DFT results

amorphous silicon oxycarbide with 9% C and no H (modelled as Si42C10O64), one NH3 molecule / transition-state theory on r2SCAN+rVV10 (remark: not checked against measurements; the glass is a bond-switching model; for the intact gas, which may also react with the glass; uncertain by an order of magnitude or more; a real film may be far more permeable; in some cells a lower path may be missing) / log10 permeability in mol/(m s Pa) at 200 °C (dilute-gas limit, median of 5 cells): -18.7 / log10 permeability in mol/(m s Pa) at 400 °C (dilute-gas limit, median of 5 cells): -17.6 / log10 permeability in mol/(m s Pa) at 900 °C (dilute-gas limit, median of 5 cells): -16.3
[FeF2(H2O)4]⁺(aq) = [FeF2(OH)(H2O)3](aq) + H⁺(aq) / PBE0-D3(BJ)/SMD//B3LYP-D4 with no outer waters and a literature proton hydration energy (remark: the same calculation in ωB97M-V/SMD missed its lab check; the method's mean absolute error on like measurements is 4.1 log units) / pK_a at 25 °C: 4.1
(101)-oriented α-cristobalite SiO2 with a single-silanol surface concentration of 4.9 × 10¹⁴ cm⁻², Cl atom (bonded to Al) of intact adsorbed AlCl3, coverage 0.61 × 10¹⁴ cm⁻² / r2SCAN ΔSCF on r2SCAN+rVV10 geometries (remark: its lab check passed, but had no case like this) / chlorine 2p3/2 ionisation energy referred to the adsorbate-free surface's vacuum level after calibration against a single measured line: 204.75 eV
abstraction SiH3Cl(g) + H(g) → SiH3(g) + HCl(g) / ωB97X-D3(BJ) / d(H–Cl) of the new bond in the second product: 1.28 Å / Mayer bond order between the newly bonded H and Cl atoms in the second product: 0.99
gaseous Rh(hfac), name: (hexafluoroacetylacetonato)rhodium / ωB97M-V//ωB97X-D3(BJ) (remark: not checked against measurements; a ground state's spin is unsure; spin-contaminated) / AEA: 1.54 eV
cyclo[C(CH2CH3)(SiH2)CHCHCHCH]* → EtCp* + SiH2* on Si-terminated CoSi2(111) / optB88-vdW//rev-vdW-DF2 (remark: the same calculation in rev-vdW-DF2 missed its lab check) / forward activation barrier from the adsorbed reactant: 0.44 eV
clean MgO(100) surface, intact adsorbed trisilylamine, coverage 0.71 × 10¹⁴ cm⁻² / r2SCAN on r2SCAN+rVV10 geometries (remark: at best metastable, as a reacted form is lower) / adsorbate-induced vacuum level shift relative to the adsorbate-free surface: 0.48 eV
an adlayer of chd on Ir(211), 1.82 nm² cell, chd: 1,3-cyclohexadiene / rev-vdW-DF2 / work function of the adsorbate-covered surface at 3.8 per nm²: 3.91 eV / mean atoms-in-molecules (Bader) net charge per adsorbate at 3.8 per square nanometre: -0.19 e
chlorine substituting for oxygen in amorphous InGaZnO4 with a low density of 5.53 g/cm³, O site, bond lengths before defect formation: 1.86 Å to Ga, 1.96 Å to Zn, 2.11 Å to In, εF at CBM, vs. ½Cl2 and ½O2 / r2SCAN (remark: a learned potential made the glass; not checked against measurements; one site in one model; in a larger cell the conduction band may take its electrons) / defect formation energy, q = -1: 1.73 eV
gas-phase dissociative electron attachment e⁻ + AlCl(OtBu) → AlCl⁻ + OtBu / ωB97M-V//ωB97X-D3(BJ) (remark: not checked against measurements) / thermochemical threshold Eth(0 K): 2.70 eV
a-InGaZnO (In:Ga:Zn = 4:1:1), In atom (bonded to 5 O and 1 H; to 6 O without the defect; 2.01 Å from the defect) at interstitial H (charge -1; as H on metal; nearest metals In at 1.8 Å, In at 2.0 Å, In at 2.9 Å, In at 3.0 Å and Ga at 3.0 Å) / r2SCAN (remark: not checked against measurements; a learned potential made the glass; usually not the lowest form at this charge; without the cell's charged background, about 0.2 eV higher per unit of positive charge; with the core hole its sign may differ) / initial-state ΔBE(In 1s) vs. the In mean in the defect-free film: 0.09 eV / initial-state contribution to the In 1s binding energy shift, referenced to the same atom with no defect present: 0.04 eV
GaAs, Zn in an interstitial position (Zn_{i}) / DD-RSH-CAM / shortest Zn–As separation, defect charge +2: 2.51 Å / shortest Zn–As separation, defect charge +1: 2.52 Å / shortest Zn–Ga separation, defect charge 0: 2.55 Å
Cu substituting for Ta in amorphous TaN, unweighted average over sites / RPBE on r2SCAN geometries (remark: not checked against measurements; a learned potential made the glass) / substitution energy relative to bulk Cu and bulk Ta: 1.99 eV
dipolar dissociation (DD) channel e⁻ + Re(O)H → H⁻ + [ReO]⁺ + e⁻ (gas phase) / r2SCAN-D4//ωB97X-D3(BJ) (remark: not checked against measurements; a ground state's spin is unsure) / thermochemical threshold Eth(0 K): 11.03 eV
MoCl5(g) + 5/3 (CH3)3CNH2(g) = Mo(s) + 5/3 CH3C(CH2)CH3(g) + 5/6 N2(g) + 5 HCl(g) / optB88-vdW//rev-vdW-DF2 (remark: this method missed its lab check, putting depositions too far uphill) / ΔE_elec of reaction: 3.42 eV / free energy change of the reaction at 200 °C, 1 bar of each gas: -0.46 eV / free energy change of the reaction at 300 °C, 1 bar of each gas: -1.13 eV / free energy change of the reaction at 400 °C, 1 bar of each gas: -1.81 eV
amorphous Si3N4 bearing 4.3 NH2 groups and 4.3 NH groups per square nanometer, Ru atom (in C9H10O2Ru; bonded to 8 C) of reacted RuCpEt(CO)2 (inserted into a surface Si-N bond), coverage 0.86 × 10¹⁴ cm⁻² / PBEsol ΔSCF on r2SCAN+rVV10 geometries (remark: not checked against measurements; one small patch, and a learned potential made the glass; the surface is metastable, as it has a lower form; other products may be lower; less sure for a transition metal in a compound) / core-level Ru 3d5/2 binding-energy shift (relative to Ru bonded to 8 C in gaseous RuCpEt(CO)2): -2.73 eV
10-cation-layer free-standing (11-20) slab of hexagonal wurtzite GaN (P63mc), H2O adsorbed on both faces, 1 per 29 Å² on each / one-shot HSE06 on r2SCAN+rVV10 orbitals and geometries (remark: this method missed its lab check; sensitive to the arrangement of H; the k-mesh can miss a band edge) / IE from the bulk valence band edge (two-face mean): 7.48 eV
Rh (Fm-3m, no. 225), isolated 2.28 nm thick (100) slab, number of atomic layers N = 12 / r2SCAN / density of states at the Fermi level: 1.38 states/(eV atom)
amorphous In-Ga-O with In:Ga = 1:1, O atom (bonded to 2 In and 2 Ga at 1.88 to 2.23 Å), quenched structure 2, no defects / r2SCAN (remark: such values missed their lab check; a learned potential made the glass) / oxygen-17 quadrupolar coupling C_Q: -1.83 MHz / quadrupolar asymmetry: 0.63
unsupported (110) nanosheet comprising 8 cationic layers of orthorhombic Pca21-HfO2, ε_biaxial = -3%, bare slab, polar axis ∥ [001] / LDA on r2SCAN+rVV10 geometries (remark: not checked against measurements) / energy of the bulk counterpart under the same strain above the strain-free bulk P21/c phase: 94.0 meV per cation
gas-phase reaction GaH2(OEt) → GaH + EtOH / r2SCAN-D4//PBE0-D3(BJ) (remark: not checked against measurements) / reaction enthalpy change, ΔH_rxn (298 K): 147.7 kJ/mol
dissociative (e,2e) ionization of gas-phase TiCl(NH2) to NH2⁺ and neutral TiCl / PBE0-D3(BJ)//ωB97X-D3(BJ) (remark: not checked against measurements) / thermochemical threshold Eth(0 K): 15.02 eV
aluminum-doped Hf0.5Zr0.5O2 in the polar Pca2_1 phase, Al on 6.25% of cation sites with compensating V_O on 1.56% of O sites, (001) epitaxial film, biaxial strain of -1%, alloy modelled by one Hf15Zr15Al2O63 SQS, spatially uniform switching where the spacer layers turn polar and the polar layers turn into spacers / r2SCAN+rVV10 (remark: this method missed its lab check; real films switch at far lower fields) / intrinsic switching field from the maximum slope of the energy path, forward: 8.8 MV/cm / Ec (intrinsic, max. path slope, backward): 4.9 MV/cm
gas-phase dissociative electron attachment e⁻ + LaCl2(OMe) → LaCl(OMe)⁻ + Cl / PBE0-D3(BJ)//ωB97X-D3(BJ) (remark: not checked against measurements) / thermochemical threshold Eth(0 K): 4.41 eV
free-standing α-Al2O3(11-20) slab (corundum, R-3c) with 6 cation layers, indexed with a = 4.8 Å, b = 4.8 Å, c = 13.0 Å, coverage of 1 H2O per 36 Å² on each surface / LDA on r2SCAN+rVV10 geometries (remark: not checked against measurements) / energy above the bulk α polymorph (corundum, R-3c) plus free H2O at 0 K: 222.1 meV per cation
a-InGaZnO (In:Ga:Zn = 2:1:1), In atom (bonded to 6 O at 2.10 to 2.44 Å), quenched structure 4, no defects / HSE06 on r2SCAN geometries (remark: such values missed their lab check, which had only other elements; a learned potential made the glass) / indium-115 quadrupolar coupling C_Q: -187 MHz
Fe (Im-3m, no. 229), under (112)[-1-11] shear, all other stress components relaxed / r2SCAN (remark: functionals differ widely for this metal) / true shear stress τ at γ = 1.4%: 0.68 GPa / true shear stress τ at γ = 3.5%: 1.62 GPa / true shear stress τ at γ = 7%: 2.65 GPa / true shear stress τ at γ = 10.5%: 3.28 GPa / true shear stress τ at γ = 14%: 4.03 GPa / true shear stress τ at γ = 17.5%: 4.46 GPa
elementary step CH2N* + * → CH2* + N* on Co(0001) / optB88-vdW//rev-vdW-DF2 (remark: the same calculation in rev-vdW-DF2 missed its lab check) / forward activation barrier from the adsorbed reactant: 1.41 eV
vitreous HfAl2O5, reaction Hf-O + HF → Hf-F + H-O of one molecule with one Hf-O bond, site-averaged over 3 representative bonds / PBE0-D3(BJ) on r2SCAN+rVV10 geometries (remark: the same calculation in r2SCAN+rVV10 missed its lab check on reaction energies; a learned potential made the glass; the search is unsure in glasses with a metal; many such bonds gave no path) / reaction energy relative to the gas-phase molecule and the pristine glass (negative = exothermic): -0.24 eV
a-InGaZnO (In:Ga:Zn = 5:1:6), O atom (bonded to 2 In and 2 Zn at 2.00 to 2.21 Å), quenched structure 3, no defects / r2SCAN with semicore states (remark: such values missed their lab check; a learned potential made the glass) / oxygen-17 quadrupolar coupling C_Q: 3.27 MHz
the gas-phase dissociative electron attachment e⁻ + W(O)Me → WMe + O⁻ / B2GP-PLYP-D3(BJ)//ωB97X-D3(BJ) (remark: not checked against measurements) / thermochemical threshold Eth(0 K): 6.14 eV
aqueous cleavage of the Si-O bond of Si-OH at a corner of the cube Si8O12, whose other corners bear H (a cluster model of SiO2) by HF, associative pathway, 3 additional explicit waters, etchant concentration 1 mol/L / ωB97M-V/SMD//B3LYP-D4 (remark: this method missed its lab check) / electronic energy of the reactant complex relative to the isolated reactants: -34.7 kJ/mol / electronic energy of TS1 (Si–F bond formation and H transfer) relative to the separated reactants: -36.4 kJ/mol / electronic energy of the intermediate (IM, adduct) relative to the separated-reactant asymptote: -57.8 kJ/mol / electronic energy of the second transition state (Si–O bond breaking) with respect to the isolated reactants: -18.4 kJ/mol / ΔEel(separated reactants → product complex): -37.8 kJ/mol